Simulation summary

| compound | symmetry | system | method | remark | result |
|---|---|---|---|---|---|
| hexagonal SrBi<sub>2</sub>O<sub>6</sub> | P6<sub>3</sub>/mcm | - | DFT-PBEsol | - | lattice constant a 5.547 Å; lattice constant c 10.89 Å; density 6.884 g/cm³; mean distance to the nearest neighbour 2.167 Å; shortest distance between two atoms 2.118 Å |
| rhombohedral Y<sub>8</sub>GaSb<sub>3</sub>Te<sub>4</sub> | R-3m | - | DFT-r2SCAN | - | lattice constant a 8.720 Å; lattice constant c 21.43 Å |
| ScRh2CoC | P4/mmm | Cu substituting for Rh, 1 in 12 | DFT-r2SCAN | - | lattice constant a 4.091 Å; lattice constant c 3.749 Å; mean distance from the doped site to its 2 nearest neighbours 1.975 Å; change in volume per atom -0.287 % |
| tetragonal InAl<sub>5</sub> | P4/mmm | - | DFT-r2SCAN | doubtful: the k-mesh, or the interpolation on it, may be too coarse | lattice constant a 2.923 Å; lattice constant c 12.40 Å |
| L10 titanium aluminide | - | Gd<sub>Ti</sub> center, on 1 of 16 sublattice sites | DFT-PBEsol | - | lattice constant a 2.823 Å; lattice constant c 4.056 Å; mean distance from the doped site to its 12 nearest neighbours 2.924 Å; change in volume per atom 2.479 % |
| orthorhombic LaPdAgAl<sub>2</sub> | Cmm2 | - | DFT-r2SCAN | - | lattice constant a 6.182 Å; lattice constant b 18.74 Å; lattice constant c 10.66 Å |
| Mo3Ge2Si4 | I4/mmm | - | DFT-r2SCAN | - | lattice constant a 3.241 Å; lattice constant c 23.83 Å; density 7.234 g/cm³; mean distance to the nearest neighbour 2.600 Å; shortest distance between two atoms 2.559 Å |
| trigonal ordered Mg<sub>0.25</sub>Cd<sub>0.25</sub>Zn<sub>0.5</sub>Te | P3m1 | Se<sub>Te</sub> center (next to 4 Zn), on 1 of 16 sublattice sites | DFT-r2SCAN | - | lattice constant a 4.423 Å; lattice constant c 14.68 Å; mean distance from the doped site to its 4 nearest neighbours 2.555 Å; change in volume per atom -1.274 % |